* InGaPAs (space group P4̄m2), biaxially strained by +1.5% in the (001) plane: DFT (PBEsol) lattice constant a 4.130 Å, c lattice constant 11.40 Å, density 4.960 g cm⁻³, average nearest-neighbour interatomic distance 2.481 Å, d_min(Ga–first shell) 2.419 Å, longest Ga–neighbour distance in the first coordination sphere 2.476 Å
* Ta3FeS6 (space group P6322), -1% uniaxial strain along [0001]: DFT (PBEsol) lattice constant a 5.672 Å, c lattice constant 11.32 Å, density 8.330 g cm⁻³, average nearest-neighbour interatomic distance 2.317 Å, d_min(Ta–first shell) 2.438 Å, longest Ta–neighbour distance in the first coordination sphere 2.474 Å [observed: unstrained Ta3FeS6 (ordered 2s-NbS2 superstructure, P6322): a = 5.739, c = 12.289 Å (X-ray powder diffraction)]